First-principles data

## monoclinic HfW2N3 (P2/m)
optB88-vdW results
density of states within about 0.4 eV of the Fermi level: 0.543 states/eV per atom

## C14 HfAl2
r2SCAN results
remark: doubtful: the average over energy may be far from the value at the Fermi level itself, and can even change the other way
density of states within about 0.4 eV of the Fermi level: 0.319 states/eV per atom

## trigonal Lu2ScIn9 (P-3m1)
PBEsol results
density of states within about 0.4 eV of the Fermi level: 0.437 states/eV per atom

## CsCl-type MnHg (Pm-3m)
PBE results
density of states within about 0.4 eV of the Fermi level: 0.610 states/eV per atom
largest spin moment on one atom: 3.819 μB
observed: ordered moment = 3.7 μB (powder, for Mn, neutron diffraction)

## monoclinic Ca4SbNbS8 (C2/m)
PBEsol results
density of states within about 0.4 eV of the Fermi level: 0.213 states/eV per atom

## trigonal HfTi4Se10 (P-3m1)
optB88-vdW results
density of states within about 0.4 eV of the Fermi level: 0.273 states/eV per atom

## rhombohedral Al4HfZrC5 (R3m), 6 GPa
PBE results
density of states within about 0.4 eV of the Fermi level: 0.152 states/eV per atom

## Ti2RhAl3 (Pmm2)
PBEsol results
density of states within about 0.4 eV of the Fermi level: 0.757 states/eV per atom

## CaZrC4 (P-1)
LDA results
density of states within about 0.4 eV of the Fermi level: 0.231 states/eV per atom

## monoclinic Sn4S5SeTe2 (Cm), +3% (010) biaxial strain
r2SCAN results
remark: doubtful: the average over energy may be far from the value at the Fermi level itself, and can even change the other way
density of states within about 0.4 eV of the Fermi level: 0.148 states/eV per atom

## orthorhombic Li7Sn2 (Cmmm), uniaxial [010] strain of +0.5%
rev-vdW-DF2 results
density of states within about 0.4 eV of the Fermi level: 0.179 states/eV per atom
energy relative to the unstrained cell: 0.058 meV/atom
uniaxial stress, positive in tension: 0.284 GPa

## trigonal Ti3Ta3Al2C4 (P3m1), +1% (10-10) biaxial strain
r2SCAN results
density of states within about 0.4 eV of the Fermi level: 0.309 states/eV per atom

## trigonal CrHf4NbN6 (P-3m1), uniaxial [0001] strain of +2.4%
r2SCAN+rVV10 results
density of states within about 0.4 eV of the Fermi level: 0.294 states/eV per atom
spin polarisation near the Fermi level: -4.32 %
largest spin moment on one atom: 2.345 μB

## monoclinic PtIr7Ge7Si (Cm), keeping the PtNi7Ge7Si lattice
PBEsol results
density of states within about 0.4 eV of the Fermi level: 0.366 states/eV per atom

## orthorhombic CaMgCo2Al8 (Cmmm), +2% (001) biaxial strain
PBE results
density of states within about 0.4 eV of the Fermi level: 0.294 states/eV per atom
energy relative to the unstrained cell: 5.433 meV/atom
mean in-plane stress, positive in tension: 2.393 GPa

## Pb3P2As4Cl4 (P3m1)
rev-vdW-DF2 results
density of states within about 0.4 eV of the Fermi level: 0.202 states/eV per atom